Calculated properties

[PBEsol on HSE06 geometries] diamond cubic Si (Fd-3m), N on Si's site next to Zn on Si's site, charge 0, spin 1/2, about Cs symmetry, nucleus: Si with 4 Si at 2.36 to 2.38 Å, 3.86 Å from the atom with the most spin, mean of 2 alike: Voronoi spin population of the atom = 0.026 electrons